First-principles data

r2SCAN+rVV10 gives rhombohedral Na2Hf(OH)6(10-11) surface in #148 (H termination above O and Na, from the bulk band edges) an electron affinity (EA) of 0.04 eV.